Computed values

According to DD-PBE0 on r2SCAN geometries, an added Sn atom in a-TiO₂ (mean over the most stable site of each cell) (remark: not checked against measurements; a learned potential made the glass; a charge between them is left out, as it didn't stay on the guest) has a (4+/2+) transition level above the valence band of 2.98 eV. According to r²SCAN, Mo on In's site next to interstitial O in bixbyite In2O3 (Ia-3) (in its lowest form at each charge) (remark: one charge would lose its carrier to a band; not checked against measurements) has a (+/0) donor level above the valence band of 1.81 eV, a shift per unit pressure of the (+1/0) defect level measured from the valence band edge, E_T − E_V of -2 meV/GPa and a d[E_C − ε(+1/0)]/dP of 36 meV/GPa. At the DD-r2SCAN level, Ga on As's site next to a vacancy of As in zinc-blende GaAs (F-43m) (net spin 0 μB at charge +1 and 1 μB at charge 0, in a metastable form at charge 0) shows a (+/0) donor level above the valence band of 0.42 eV and a (+/0) donor level below the conduction band of 0.92 eV. According to HSE06, F on O's site in monoclinic ZrO2 (P21/c) (on the 4e site with 3 Zr + 1 O neighbours at a mean 2.21 Å) (remark: the host's gap may be too narrow; this method missed its lab check) has a (+/0) donor level above the valence band of 5.13 eV and a (+/0) donor level below the conduction band of 0.16 eV. At the HSE06 level, Mo on Ge's site in diamond-cubic Ge (Fd-3m) (in its lowest form at each charge) (remark: the spin is unsure) shows a (0/−) acceptor level above the valence band of 0.72 eV, a shift per unit pressure of the (0/-1) defect level measured from the valence band edge, E_T − E_V of -4 meV/GPa and a d[E_C − ε(0/-1)]/dP of 55 meV/GPa. At the HSE06 level, a Mg-on-Si substitution adjacent to a N-on-C substitution (Mg_Si–N_C) in 4H-carborundum (energetically preferred configuration in each charge state) (remark: not checked against measurements) shows a (+/0) donor level above the valence band of 0.31 eV, a shift per unit pressure of the (+1/0) defect level measured from the valence band edge, E_T − E_V of 0 meV/GPa and a d[E_C − ε(+1/0)]/dP of 3 meV/GPa. According to HISS, a Ba-on-Hf substitution adjacent to a vacancy on the O sublattice (Ba_Hf–V_O) in monoclinic hafnium(IV) oxide (3-fold Hf-coordinated O site, mean distance 2.08 Å, total magnetic moment 1 μB for q = -1 and 0 μB for q = -2) (remark: this method missed its lab check) has a (−/2−) double acceptor level above the valence band of 5.85 eV and a (−/2−) double acceptor level below the conduction band of 0.72 eV. According to DD-r2SCAN, a vanadium-on-B substitution in c-boron nitride (μ_tot(q = 0) = 2 μB, μ_tot(q = -1) = 3 μB) has a (0/−) acceptor level above the valence band of 5.88 eV and a (0/−) acceptor level below the conduction band of 0.80 eV.